| crystal | space group | method | remark | bulk modulus B$_{0}$ [GPa] |
|---|---|---|---|---|
| NiCa$_{6}$As$_{2}$ | #189 | PET-OMat-S (machine-learned potential) | - | 38 |
| W2Mo2NbCrC6 | Cm | r2SCAN | - | 352 |
| IrLi$_{4}$O$_{4}$ | #87 | PBEsol | not the ground state | 57 |
| RuNbN | #129 | r2SCAN | - | 298 |